Calculated properties

Compound & Space group & Theory & Remark & Theoretical energy band gap [eV] \\
\hline
TmNa$_{3}$Cl$_{6}$ & R$\bar{3}$, #148 & HSE06 & 4f levels left out & 7.00 \\
IrMgBr$_{6}$ & C2/m, #12 & HSE06 & - & 0.93 \\
Al$_{2}$Se$_{2}$BrCl & Cm, #8 & HSE06 & - & 4.11 \\
BaCo$_{2}$(PO$_{4}$)$_{2}$·H$_{2}$O & C2, #5 & HSE06 & - & 4.98 \\
Sc$_{6}$Ca$_{2}$SrO$_{12}$ & P$\bar{3}$, #147 & HSE06 & - & 4.55 \\
Rh$_{2}$Se$_{2}$BrCl & Cm, #8 & r2SCAN+rVV10 & - & 0.95 \\
MnZn$_{4}$S$_{5}$ & Cm, #8 & HSE06 & - & 3.36 \\
H$_{2}$SeO$_{3}$ & P2$_{1}$2$_{1}$2$_{1}$, #19 & HSE06 & - & 6.01 \\
AmCm3V4O16 & C222 & HSE06 & - & 3.10 \\
TlBa5I4 & I4/m & r2SCAN+rVV10 & - & 0.00 \\
AuCo$_{2}$S$_{4}$ & Fd$\bar{3}$m, #227 & HSE06 & - & 0.00 \\
SrRb$_{2}$As$_{2}$O$_{7}$ & C2/c, #15 & HSE06 & - & 5.58 \\
In$_{3}$Sc$_{2}$YSe$_{6}$ & C2/m, #12 & r2SCAN+rVV10 & - & 0.44 \\
C$_{11}$H$_{8}$N$_{2}$OPbS & P$\bar{1}$, #2 & HSE06 & - & 3.09 \\
SnMnSb$_{2}$O$_{8}$ & Cmmm, #65 & HSE06 & - & 0.67 \\
AuAg$_{2}$Mg & P4/mmm, #123 & r²SCAN & - & 0.00 \\
Be$_{2}$K$_{2}$Si$_{3}$O$_{9}$ & P2$_{1}$/c, #14 & HSE06 & - & 6.67 \\
Sn$_{4}$AuAs$_{3}$ & R3m, #160 & HSE06 & - & 0.00 \\
Al$_{2}$AgMgBa & Imm2, #44 & r²SCAN & - & 0.00 \\
PbTlSeCl & R3m, #160 & HSE06 & - & 1.42 \\
HgLi$_{2}$Cl$_{4}$ & P$\bar{4}$2m, #111 & HSE06 & - & 4.11 \\
Bi$_{2}$Ni$_{2}$Ba & I4/mmm, #139 & HSE06 & - & 0.00 \\
Y$_{6}$Si$_{2}$PTe$_{3}$ & C2/m, #12 & r2SCAN+rVV10 & - & 0.00 \\
NiBaN & Pnma, #62 & r²SCAN & - & 0.00 \\